Computed values

ωB97M-V/SMD//B3LYP-D4 with no outer waters predicts that the aqueous species Ga(C$_{2}$H$_{5}$O$_{7}$P$_{2}$)(OH)(H$_{2}$O)$_{2}$⁻ (trigonal bipyramidal, singlet, ligand bound by 2 phosphoryl O, protonated at alcohol O and phosphoryl O; ligand, in any protonation state: 1-hydroxyethane-1,1-diphosphonate) has a lowest Wiberg bond order from Ga to the ligand's phosphoryl O of 0.51, a highest Wiberg bond order from Ga to the ligand's phosphoryl O of 0.55, a Wiberg index for the gallium–hydroxide bond of 0.75 and a Ga–OH₂ bond order (Wiberg) of 0.33.